First-principles data

- monoclinic SrTi(PO$_{4}$)$_{2}$ (C2/c): DFT (r2SCAN) vibrational contribution to the free energy at 50 K 89 meV/atom, vibrational contribution to the free energy at 100 K 88 meV/atom, vibrational contribution to the free energy at 200 K 80 meV/atom, vibrational contribution to the free energy at 298 K 66 meV/atom, vibrational contribution to the free energy at 600 K -9 meV/atom, vibrational contribution to the free energy at 1000 K -161 meV/atom
- orthorhombic SrSnOTe (Pnma), at 300 K: r2SCAN+rVV10 phonon thermal conductivity (κ$_{ph}$) 1.2 W/m·K, isotopically pure κ$_{ph}$ 1.3 W/m·K, κ$_{ph}$ with boundary scattering for 100 nm grains 1.0 W/m·K, thermal diffusivity α (lattice only) 0.84 mm²/s, C$_{V}$/V 1.48 MJ/(m³ K), C$_{v}$-weighted anharmonic phonon linewidth as % of frequency 2.9
- hexagonal Cu$_{3}$P, free holes: r2SCAN + spin-orbit coupling (remark: The undoped crystal's own electrons and holes change the coefficient by 10 μV/K or more up to 10²¹ per cm³ at 300 K, up to 10²¹ at 600 K and up to 10²¹ at 900 K, and the second set's often at heavier doping and lower temperature too. Those values hang on the overlap, and on giving electrons and holes the same relaxation time. r2SCAN can close a real gap) Seebeck coefficient S at T = 300 K and doping concentration 1e+18 cm⁻³ 34 uV/K, Seebeck coefficient S at T = 300 K and doping concentration 1e+19 cm⁻³ 34 uV/K, Seebeck coefficient S at T = 300 K and doping concentration 1e+20 cm⁻³ 33 uV/K, Seebeck coefficient S at T = 300 K and doping concentration 1e+21 cm⁻³ 20 uV/K
- cubic KY$_{3}$F$_{10}$, at 300 K: DFT (r2SCAN) frequency at 50% cumulative lattice thermal conductivity 57 cm⁻¹, frequency at 90% cumulative lattice thermal conductivity 160 cm⁻¹
- cubic Na$_{3}$Sb, free holes: r2SCAN + spin-orbit coupling (remark: The undoped crystal's own electrons and holes change the coefficient by 10 μV/K or more up to 10¹⁸ per cm³ at 900 K, and the second set's often at heavier doping and lower temperature too. Those values hang on the gap, and on giving electrons and holes the same relaxation time. r2SCAN usually makes a gap too narrow. HSE06 gives these bands a gap of 0.96 eV) peak τ-scaled power factor σS²/τ at 300 K 10 ×10¹⁰ W/(m K² s), peak τ-scaled power factor σS²/τ at 600 K 34 ×10¹⁰ W/(m K² s), peak τ-scaled power factor σS²/τ at 900 K 60 ×10¹⁰ W/(m K² s)
- zinc-blende InAs, n-type carriers: HSE06 + spin-orbit coupling peak τ-scaled power factor σS²/τ at 300 K 0.57 ×10¹⁰ W/(m K² s), peak τ-scaled power factor σS²/τ at 600 K 1.7 ×10¹⁰ W/(m K² s), peak τ-scaled power factor σS²/τ at 900 K 3.2 ×10¹⁰ W/(m K² s)
- orthorhombic Na$_{2}$MgSiO$_{4}$ (Pna2$_{1}$), at 300 K: DFT (r2SCAN) third-order force as a percentage of the second-order force for classical thermal displacements 16, four-phonon scattering as a percentage of all scattering of heat-carrying phonons 36, percentage of lattice thermal conductivity from wave-like tunnelling 47
- half-Heusler TaRhSn, at 600 K: DFT (r2SCAN) 50% thermal conductivity accumulation frequency at 100 nm grain size 89 cm⁻¹, 90% thermal conductivity accumulation frequency at 100 nm grain size 158 cm⁻¹
- tetragonal NaZnP (P4/nmm), at 300 K: DFT (r2SCAN) a-axis phonon thermal conductivity κ$_{ph}$ 3.6 W/m·K, κ$_{L}$ along b 3.6 W/m·K, κ$_{ph}$ ∥ c 2.2 W/m·K
- half-Heusler NbIrGe (F$\bar{4}$3m): DFT (r2SCAN) elastic tensor component C$_{11}$ 290 GPa, elastic tensor component C$_{12}$ 164 GPa, elastic tensor component C$_{44}$ 102 GPa
- tetragonal Ca$_{5}$Si$_{3}$ (I4/mcm): r2SCAN + spin-orbit coupling (remark: The undoped crystal's own electrons and holes change the coefficient by 10 μV/K or more up to 10²¹ per cm³ at 300 K, up to 10²¹ at 600 K and up to 10²¹ at 900 K, and the second set's often at heavier doping and lower temperature too. Those values, of which some even have their sign reversed, hang on the overlap, and on giving electrons and holes the same relaxation time. r2SCAN can close a real gap. HSE06 gives these bands no gap) n$_{i}$ at 300 K 1.9e+20 cm^-3, n$_{i}$ at 600 K 3.4e+20 cm^-3, n$_{i}$ at 900 K 5.2e+20 cm^-3
- cesium tetrachloroplatinate (P4/mmm, #123), T = 300 K: r2SCAN+rVV10 third-order force as a percentage of the second-order force for classical thermal displacements 25, four-phonon scattering as a percentage of all scattering of heat-carrying phonons 15, percentage of lattice thermal conductivity from wave-like tunnelling 11